Computed values

bare molybdenum (110) substrate, band of the C-H stretch of CH3 bonded to three Mo (the 3rd highest in wavenumber of 3 such; one mode per cell) at the reacting site after the step InMe3 → InMe2* + Me*, cell area 1.1 nm²; rev-vdW-DF2 (remark: the product may have lower forms); mean internuclear distance r of the bonds taking part in the stretch 1.136 Å